Computed values

amorphous-phase InGaZnO4, Zn atom (with a share of the trapped electrons; neighbours O at 2.08, 2.08, 2.08 and 2.30 Å; nearest metal Zn at 2.53 Å; 1.79 Å from the defect) at an O vacancy holding one H (charge -1; as H on metal; the missing O was bonded to 3 In and 1 Zn; nearest metals Zn at 1.5 Å, Zn at 1.7 Å, Zn at 1.8 Å, Zn at 2.4 Å and Zn at 3.2 Å); r2SCAN meta-GGA (remark: such values missed their lab check; a learned potential made the glass; metals trap two of the electrons, and in HSE06 such forms are almost never as stable as charge +1; includes a lasting rearrangement of the glass); C_Q(⁶⁷Zn): 13.7 MHz; electric-field-gradient (EFG) asymmetry η: 0.32